{"compound": "amorphous In-Ga-Zn oxide (In:Ga:Zn = 2:1:2)", "system": "O atom (bonded to 2 In and 1 Ga; 2.89 Å from the defect) at interstitial H (charge +1; as a hydroxyl; nearest metals Zn at 2.4 Å, Zn at 2.5 Å, In at 2.8 Å, Ga at 3.0 Å and In at 3.1 Å)", "method": "DFT-r2SCAN", "remark": "not checked against measurements; a learned potential made the glass; without the cell's charged background, about 0.2 eV higher per unit of positive charge; with the core hole its sign may differ", "initial-state O 1s binding-energy shift (relative to its element's mean in the defect-free film) [eV]": 0.10, "initial-state O 1s binding-energy shift (relative to the same atom without the defect) [eV]": 0.27}
{"compound": "amorphous 2:1:1 indium-gallium-zinc oxide", "system": "O atom (bonded to 1 In, 1 Ga and 2 Zn; 2.95 Å from the defect) at an O vacancy holding one H (charge -1; as H on metal; the missing O was bonded to 1 Ga and 2 Zn; nearest metals Zn at 1.6 Å, Ga at 1.6 Å, Zn at 2.2 Å, Zn at 2.6 Å and In at 3.3 Å)", "method": "DFT-r2SCAN", "remark": "not checked against measurements; a learned potential made the glass; the structure isn't a minimum in HSE06; it may ionize in a larger cell; metals trap two of the electrons, and in HSE06 such forms are almost never as stable as charge +1; without the cell's charged background, about 0.2 eV higher per unit of positive charge; with the core hole its sign may differ", "initial-state O 1s binding-energy shift (relative to its element's mean in the defect-free film) [eV]": 0.37, "initial-state O 1s binding-energy shift (relative to the same atom without the defect) [eV]": 0.03}
{"compound": "amorphous In-Ga oxide (In:Ga = 1:1)", "system": "O atom (bonded to 1 In and 3 Ga; 3.04 Å from the defect) at an O vacancy (charge 0; the missing O was bonded to 1 In and 2 Ga; nearest metals Ga at 1.7 Å, Ga at 1.7 Å, In at 2.5 Å, In at 2.9 Å and Ga at 3.2 Å)", "method": "DFT-r2SCAN", "remark": "not checked against measurements; a learned potential made the glass; with the core hole its sign may differ", "initial-state O 1s binding-energy shift (relative to its element's mean in the defect-free film) [eV]": -0.15, "initial-state O 1s binding-energy shift (relative to the same atom without the defect) [eV]": -0.04}
{"compound": "amorphous In-Ga-Zn oxide (In:Ga:Zn = 3:1:1)", "system": "O atom (bonded to 4 In; 2.73 Å from the defect) at an O vacancy holding two H (charge 0; as two H on metals; the missing O was bonded to 1 In and 3 Zn; nearest metals Zn at 1.9 Å, Zn at 2.1 Å, In at 2.1 Å, Zn at 2.8 Å and Zn at 3.3 Å)", "method": "DFT-r2SCAN", "remark": "not checked against measurements; a learned potential made the glass; with the core hole its sign may differ", "initial-state O 1s binding-energy shift (relative to its element's mean in the defect-free film) [eV]": 0.22, "initial-state O 1s binding-energy shift (relative to the same atom without the defect) [eV]": -0.14}
{"compound": "amorphous InGaZnO₄ quenched at 3 K/ps", "system": "O atom (bonded to 1 In, 1 Ga and 2 Zn; 3.88 Å from the defect) at interstitial H (charge +1; as a hydroxyl; nearest metals Zn at 2.4 Å, Zn at 2.5 Å, In at 2.7 Å, Ga at 2.7 Å and Zn at 2.8 Å)", "method": "DFT-r2SCAN", "remark": "not checked against measurements; a learned potential made the glass; includes a lasting rearrangement of the glass; without the cell's charged background, about 0.2 eV higher per unit of positive charge; with the core hole its sign may differ", "initial-state O 1s binding-energy shift (relative to its element's mean in the defect-free film) [eV]": 0.80, "initial-state O 1s binding-energy shift (relative to the same atom without the defect) [eV]": 0.00}
{"compound": "amorphous Ga-Zn oxide (Ga:Zn = 1:1)", "system": "O atom (bonded to 2 Ga and 1 Zn; to 2 Ga and 2 Zn without the defect; 2.39 Å from the defect) at interstitial H (charge -1; as a hydroxyl; nearest metals Ga at 2.4 Å, Zn at 2.4 Å, Zn at 2.7 Å, Zn at 3.1 Å and Zn at 3.2 Å)", "method": "DFT-r2SCAN", "remark": "not checked against measurements; a learned potential made the glass; metals trap two of the electrons, and in HSE06 such forms are almost never as stable as charge +1; includes a lasting rearrangement of the glass; without the cell's charged background, about 0.2 eV higher per unit of positive charge; with the core hole its sign may differ", "initial-state O 1s binding-energy shift (relative to its element's mean in the defect-free film) [eV]": -0.13, "initial-state O 1s binding-energy shift (relative to the same atom without the defect) [eV]": -0.73}
{"compound": "amorphous 1:4:1 indium-gallium-zinc oxide", "system": "O atom (neighbours Ga at 1.83 Å (which has 4 O), Ga at 1.87 Å (5 O), Ga at 2.01 Å (6 O)), pristine, quenched model 2", "method": "DFT-r2SCAN", "remark": "not checked against measurements; a learned potential made the glass", "initial-state O 1s binding-energy shift (relative to its element's mean in the defect-free film) [eV]": -0.28}
{"compound": "amorphous InGaO_x (In/Ga = 3/1)", "system": "O atom (bonded to 2 In and 1 Ga; 3.28 Å from the defect) at an O vacancy (charge 0; the missing O was bonded to 4 In; nearest metals In at 1.8 Å, In at 2.2 Å, In at 2.3 Å, In at 2.4 Å and Ga at 3.6 Å)", "method": "DFT-r2SCAN", "remark": "not checked against measurements; a learned potential made the glass; with the core hole its sign may differ", "initial-state O 1s binding-energy shift (relative to its element's mean in the defect-free film) [eV]": 0.10, "initial-state O 1s binding-energy shift (relative to the same atom without the defect) [eV]": -0.32}
{"compound": "amorphous In-Ga-Zn oxide (In:Ga:Zn = 5:1:6)", "system": "O atom (bonded to 2 In and 2 Zn; 2.87 Å from the defect) at an O vacancy holding two H (charge 0; as two H on metals; the missing O was bonded to 3 In; nearest metals In at 2.0 Å, In at 2.4 Å, In at 2.5 Å, In at 2.6 Å and In at 3.1 Å)", "method": "DFT-r2SCAN", "remark": "not checked against measurements; a learned potential made the glass; includes a lasting rearrangement of the glass; with the core hole its sign may differ", "initial-state O 1s binding-energy shift (relative to its element's mean in the defect-free film) [eV]": -0.09, "initial-state O 1s binding-energy shift (relative to the same atom without the defect) [eV]": -0.10}
{"compound": "amorphous 3:1:2 indium-gallium-zinc oxide", "system": "O atom (bonded to 2 In and 1 Ga; 3.48 Å from the defect) at an O vacancy (charge 0; the missing O was bonded to 2 In and 2 Zn; nearest metals Zn at 1.7 Å, In at 2.0 Å, Zn at 2.3 Å, In at 2.5 Å and In at 3.2 Å)", "method": "DFT-r2SCAN", "remark": "not checked against measurements; a learned potential made the glass; it may ionize in a larger cell; with the core hole its sign may differ", "initial-state O 1s binding-energy shift (relative to its element's mean in the defect-free film) [eV]": -0.32, "initial-state O 1s binding-energy shift (relative to the same atom without the defect) [eV]": -0.05}
{"compound": "amorphous In-Ga oxide (In:Ga = 1:2)", "system": "O atom (bonded to 1 In and 2 Ga; 2.92 Å from the defect) at an O vacancy holding one H (charge -1; as H on metal; the missing O was bonded to 4 Ga; nearest metals Ga at 1.7 Å, Ga at 2.0 Å, Ga at 2.2 Å, Ga at 2.2 Å and Ga at 3.3 Å)", "method": "DFT-r2SCAN", "remark": "not checked against measurements; a learned potential made the glass; it may ionize in a larger cell; metals trap two of the electrons, and in HSE06 such forms are almost never as stable as charge +1; without the cell's charged background, about 0.2 eV higher per unit of positive charge; with the core hole its sign may differ", "initial-state O 1s binding-energy shift (relative to its element's mean in the defect-free film) [eV]": -0.28, "initial-state O 1s binding-energy shift (relative to the same atom without the defect) [eV]": -0.11}
{"compound": "amorphous InGaO_x (In/Ga = 2/1)", "system": "O atom (bonded to 1 In and 2 Ga; 3.97 Å from the defect) at interstitial H (charge -1; as H on metal; nearest metals In at 1.9 Å, In at 1.9 Å, Ga at 2.5 Å, Ga at 2.6 Å and In at 3.2 Å)", "method": "DFT-r2SCAN", "remark": "not checked against measurements; a learned potential made the glass; usually not the lowest form at this charge; includes a lasting rearrangement of the glass; without the cell's charged background, about 0.2 eV higher per unit of positive charge; with the core hole its sign may differ", "initial-state O 1s binding-energy shift (relative to its element's mean in the defect-free film) [eV]": 0.71, "initial-state O 1s binding-energy shift (relative to the same atom without the defect) [eV]": 0.16}